Calculated properties

Pr-doped polar orthorhombic HfO2 (Pca2₁) with Pr on 18.8% of cation sites and charge-compensating vacancies on 4.69% of O sites, stress-free, one quasi-random Hf26Pr6O61 cell, single domain, axis 1 the long one and 3 along the polarization as counted from fluorite
functional: r²SCAN+rVV10
remark: not checked against measurements; the polar phase is strongly distorted
piezoelectric strain coefficient d33: -1.7 pm/V
piezoelectric strain coefficient d31: -1.9 pm/V
piezoelectric strain coefficient d32: -0.4 pm/V
piezoelectric strain coefficient d15: 1.4 pm/V
piezoelectric strain coefficient d24: 5.1 pm/V
effective piezoelectric coefficient d33,f of a clamped film along c: -2.48 pm/V

near-surface O out-diffusion in Ru(0001), the most weakly bound atom of an adsorbed layer of 10.5 O atoms/nm² (6 per cell), with the others left on the surface, from its most stable site up to 2.15 Å deep to that on the surface
functional: RPBE on rescaled rev-vdW-DF2 geometries
remark: not checked against measurements
overall electronic energy barrier (w/o ZPVE): 1.29 eV

Mo3Al (Pm-3n), Mn on Mo's site
functional: PBEsol on r²SCAN geometries
Mn site moment, m(Mn): 0 μB

β-Si3N4 (P63/m), P_Si-Ge_Si associate, charge 0, spin 1/2, about C1 symmetry, nucleus: N with 2 Si at 1.66 to 1.69 Å and 1 Ge at 1.88 Å, 1.88 Å from the atom with the most spin
functional: HSE06
remark: this charge is never the stable one
¹⁴N isotropic hyperfine coupling constant: 77.4 MHz
¹⁴N anisotropic hyperfine constant b (A∥ = a + 2b): 6.48 MHz
quadrupolar coupling constant C_Q for nitrogen-14: -2.05 MHz
quadrupolar asymmetry parameter η_Q: 0.32
N↑ − N↓ in the atom's Voronoi cell: 0.148 electrons
site-projected net spin of s character (PAW sphere): 0.025 electrons

zircon-type HfSiO4, Ti_Hf, charge -1, spin 1/2, about D2d symmetry, nucleus: Si with 4 O at 1.61 to 1.63 Å, 3.6 Å from the atom with the most spin, mean of 4 alike
functional: r²SCAN on HSE06 geometries
N↑ − N↓ in the atom's Voronoi cell: 0.002 electrons

hydroxylated monoclinic HfO2(-111), with 2.3 terminal OH and 2.3 bridging OH per nm², band of the symmetric C-H stretch of CH3 bonded to C (one mode per cell) at the reacting site after the step O-H* + AlEt3 → O-AlEt2* + C2H6, 1.3 nm² cell
functional: PBEsol
remark: the product may have lower forms
mean bond length ⟨r⟩ of the stretching bonds: 1.107 angstrom

diamond cubic Si (Fd-3m), Bi on Si's site next to interstitial Si, charge 0, spin 1/2, about Cs symmetry, nucleus: Si with 3 Si at 2.29 to 2.34 Å and 1 Bi at 2.53 Å, part of the defect, 2.53 Å from the atom with the most spin
functional: PBEsol on HSE06 geometries
N↑ − N↓ in the atom's Voronoi cell: 0.009 electrons

the reaction SiH3CH3* → SiH2CH3* + H* on Ni-terminated δ-Ni2Si(100) (axes b < a < c) precovered with 13.4 Si per nm², 1.05 nm² cell
functional: harmonic transition-state theory on RPBE//rev-vdW-DF2
remark: the surface itself rearranges
log10 of the reverse rate constant in s⁻¹ at 300 °C, per site at unit coverages: -4.3
log₁₀ of the surface reaction probability per collision from the gas phase at 300 °C: -10.6

acid hydrolysis of the Si–N bond in the silicon nitride cluster model Si(NHSiH3)2F-NHSiH3 by H3O⁺ in aqueous solution, 3 further explicit waters, etchant at 1 mol/L, associative path
functional: DLPNO-CCSD(T)/CBS//B3LYP-D4 plus ωB97M-V/SMD solvation
remark: this method missed its lab check; in ωB97M-V/SMD it lies below a neighboring minimum, so is no barrier from that side
ΔG‡(TS2, H transfer) measured from the separated reactants at 25 °C: 36.2 kJ/mol
ΔG‡ for H transfer via TS3 measured from the separated reactants at 25 °C: 33.3 kJ/mol

an O vacancy near the interface of amorphous SiO2 on β-Ga2O3(010), 0.4 Å into the amorphous SiO2 from interface 1, at a site bonded to 2 Ga + 1 Si
functional: HSE06
remark: one site in one model; not converged with the cell's size; this method missed its lab check
effective U for charge state +1: -1.32 eV

beta-Ga2O3, Zn_Ga-Mg_Ga associate, charge -1, spin 1/2, on the Ga site with 4 O at a mean 1.84 Å and the Ga site with 6 O at a mean 2.00 Å, about C1 symmetry, nucleus: Ga with 6 O at 1.94 to 2.10 Å, 3.4 Å from the atom with the most spin
functional: r²SCAN on HSE06 geometries
remark: the isotropic part lacks core polarization; in a test radical the isotropic part was over 25% off the all-electron value
gallium-69 contact hyperfine constant: -14.7 MHz
⁶⁹Ga anisotropic hyperfine parameter b (A∥ = a + 2b): 0.40 MHz

bond-breaking step MoO2Br2* → MoO2Br* + Br* on aluminum-precovered molybdenum (110), 14.3 Al nm⁻², 1.12 nm² cell
functional: harmonic transition-state theory on optB88-vdW//rev-vdW-DF2
remark: the same calculation in rev-vdW-DF2 missed its lab check on clean surfaces' barriers; an adsorbed state may be short-lived; it may split as it lands; may be too fast, as any rise to the separated fragments isn't counted
log10 of the forward rate constant in s⁻¹ at 200 °C: 10.8
log10 of the forward rate constant in s⁻¹ at 300 °C: 11.1
log10 of the forward rate constant in s⁻¹ at 400 °C: 11.3

rhombohedral perovskite AlLaO3, Co_Al, net spin 0 μB at charge 0 and 1 μB at charge -1, in a metastable form at charge -1
functional: HISS
remark: a lower electronic state was found
generalized coordinate change ΔQ, charge states 0/-1: 1.74 amu^½ Å
max. atomic displacement, 0/-1: 0.12 angstrom

Co(CH2CHCH2)(CO)3 adsorbed on (100)-oriented, Co/Si-terminated CoSi after prior adsorption of 2.6 N(CH3)2 per nm², 1.56 nm² cell
functional: optB88-vdW//rev-vdW-DF2
remark: the same calculation in rev-vdW-DF2 missed its lab check on clean surfaces; an adsorbed state may be short-lived
adsorption energy E_ads (negative = bound): -1.62 eV
shift in adsorption energy vs. the clean surface (positive if weaker): 0.32 eV

amorphous gallium zinc oxide with an atomic Ga:Zn ratio of 2:1, H atom (of a hydroxyl; nearest O at 0.973 and 1.97 Å; its O has Ga at 1.93 Å (which has 5 O), Ga at 2.09 Å (4 O)) at interstitial H (charge -1; as a hydroxyl; nearest metals Ga at 2.4 Å, Ga at 2.5 Å, Ga at 2.6 Å, Ga at 2.8 Å and Zn at 3.0 Å)
functional: r2SCAN
remark: such values missed their lab check, which had only other elements; a learned potential made the glass; metals trap two of the electrons; includes a lasting rearrangement of the glass
electric quadrupole coupling constant C_Q of the ²H nucleus: 0.267 MHz
η_Q: 0.02

polar orthorhombic (Pca21) ZrO2 with Sc on 6.25% of the cation sites and H on 3.12% of the anion sites, stress-free, one quasi-random Zr30Sc2O62H2 cell
functional: HSE06
mean static relative permittivity at constant strain: 24.1
static relative permittivity ε_r along the long axis a at constant strain: 20.5
static relative permittivity ε_r along the b axis at constant strain: 25.5
static dielectric constant along the polar c axis at fixed strain: 26.3

HfSiO4 layer on the (001) surface of silicon, Si atom (bonded to 1 O at 1.60 Å and 2 Si at 2.27 Å; 0.0 Å from the defect's centre; 1.1 Å into the Si from the interface) at a Si dangling bond (backed by two Si and one O) (charge +1; 1.1 Å into the Si from the interface) in a stack
functional: HSE06
remark: one small model of the interface
silicon partial atomic charge (IAO scheme, ground state): 0.82 e

alpha-GaN, N_i-Sn_Ga associate, charge 0, C1 but nearly Cs symmetry, local vibrational mode: the highest of 4
functional: RPBE at r²SCAN's lattice
harmonic frequency ω: 956 cm^-1

initially bare InP(110), after adsorbing 12.2 I per nm², reaction HI(g) → I(surface) + 1/2 H2(g), 1.47 nm² cell
functional: r²SCAN+rVV10
remark: this method missed its lab check on metals; a lower structure may exist; a rebuilt layer, which a real surface needn't reach
mean reaction energy between zero coverage and this coverage: -0.94 eV

Ge4SeS3 (P-1), Cu_i, an ordered alloy
functional: r²SCAN+rVV10
closest copper–sulfur distance, charge state +1: 2.29 angstrom
closest copper–sulfur distance, charge state -1: 2.28 angstrom

α-cristobalite SiO2(101) with 4.9 single silanols per nm², reaction O-H* + Ge2H6 → O-GeH3* + GeH4 (first ligand exchange; GeH3 = germyl), 1.63 nm² cell
functional: rev-vdW-DF2//r²SCAN+rVV10
remark: not checked against measurements
energy change on reactant adsorption (adsorbed minus separated): -0.32 eV
final-state energy with the by-product desorbed, referenced to the isolated reactants: 0.03 eV
reaction energy ΔE at the best site sampled, with reactants and products at infinite separation: -0.05 eV
E(adsorbed products before desorption) − E(separated reactants): -0.17 eV
volatile by-product desorption energy: 0.20 eV

A-type La2O3, O_i-Al_La associate, charge +1, spin 1/2, about C1 symmetry, nucleus: La with 7 O at 2.34 to 2.82 Å, 5.02 Å from the atom with the most spin
functional: PBEsol on HSE06 geometries
remark: the isotropic part lacks core polarization
isotropic part of the ¹³⁹La hyperfine tensor: 12.9 MHz
axial component T of the ¹³⁹La A-tensor (A∥ = a_iso + 2T): 3.01 MHz

amorphous mixed oxide of indium, gallium and zinc in the atomic proportions 2:1:2, O atom (bonded to 1 Ga and 3 Zn; 3.44 Å from the defect) at interstitial H (charge -1; as a hydroxyl; nearest metals Zn at 2.4 Å, Zn at 2.5 Å, In at 2.7 Å, In at 2.9 Å and In at 3.0 Å)
functional: LAK on r²SCAN geometries
remark: such values missed their lab check; a learned potential made the glass; it may ionize in a larger cell; metals trap two of the electrons, and in HSE06 such forms are almost never as stable as charge +1; includes a lasting rearrangement of the glass; the sign means little, as η is near 1
C_Q (e²qQ/h) of ¹⁷O: 2.85 MHz

As2Se3 in the amorphous state, reaction Se-Se + HCl → Se-Cl + H-Se of one molecule with one Se-Se bond, lowest found in a search over such bonds
functional: rev-vdW-DF2 on r²SCAN+rVV10 geometries
remark: barely checked against measurements; a learned potential made the glass; probably about 0.2 eV too low, to judge by coupled cluster on molecules
E_TS (vs. free gas + empty glass): 0.43 eV